{"formula": "YPd8Au2", "sg": "#12", "xc": "r2SCAN", "Vzz(Au) [×10²¹ V/m²]": -1.09, "Au-site field-gradient asymmetry parameter": 0.58, "magnitude of CQ(Au) [MHz]": 14.5, "highest-frequency Au NQR line [MHz]": 7.63}
{"formula": "Ca2CuAuN", "sg": "#11", "case": "197Au Mössbauer resonance", "xc": "r2SCAN", "quadrupolar splitting for Au [mm/s]": -3.47, "Vzz(Au) [×10²¹ V/m²]": -31.7, "Au-site field-gradient asymmetry parameter": 0.45}
{"formula": "W2C(010) (Pbcn)/Ca2Al2O5(010) (Ima2)", "xc": "r2SCAN+rVV10 with HSE06 band edges", "remark": "this method failed a lab check: a barrier's change between two metals on one substrate", "Ec − EF at the interface [eV]": 1.24, "EF − Ev at the interface [eV]": 4.05}
{"formula": "CaBi2O4", "sg": "C2/m", "case": "Cl on O's site, site 4i at 0.37 0 0.04, in the growth that favours it most", "xc": "r2SCAN with HSE06 band edges", "remark": "further charges may be stable", "formation energy with the Fermi level at midgap [eV]": 0.62}
{"formula": "Cu2InAlSe2S2", "sg": "#5", "xc": "r2SCAN", "u_rms(Cu) along a at 298 K [angstrom]": 0.135, "rms displacement u_rms of Cu along [010] at T = 298 K [angstrom]": 0.129, "r.m.s. amplitude of thermal vibration of Cu along the c-axis at T = 298 K [angstrom]": 0.130, "u_rms(In) along a at 298 K [angstrom]": 0.104, "rms displacement u_rms of In along [010] at T = 298 K [angstrom]": 0.103, "r.m.s. amplitude of thermal vibration of In along the c-axis at T = 298 K [angstrom]": 0.105}
{"formula": "ceria (CeO2)", "case": "at the r²SCAN equilibrium geometry", "measured": "electronic permittivity 5.31 (fluorite)", "xc": "r2SCAN with independent particles and G0W0's gap", "clamped-ion dielectric permittivity ε(∞)": 5.96}
{"formula": "RbBaFeH6", "sg": "F-43m", "xc": "r2SCAN", "magnitude of CQ(Ba) [MHz]": 12.9, "highest-frequency Ba NQR line [MHz]": 6.47, "Vzz(Fe) [×10²¹ V/m²]": 12.2, "Fe-site field-gradient asymmetry parameter": 0.00, "Vzz(H) [×10²¹ V/m²]": 0.86, "H-site field-gradient asymmetry parameter": 0.03}
{"formula": "RbMnH2Cl8", "sg": "P-1", "xc": "r2SCAN+U+rVV10", "formation energy relative to the convex hull [meV atom⁻¹]": 90, "calculated density [g/cm^3]": 2.47}